DFT results

Crystal & Symmetry & Functional & Remark & Formation energy referenced to the P21/m phases of BaSrTiSe$_4$ and BaSrTiTe$_4$ [meV per atom] \\
\hline
Ti$_2$Sr$_2$Ba$_2$Te$_7$Se & No. 1 & DFT-HSE06 & doubtful: the cell and its end members may not have kept one structure & -2.000 \\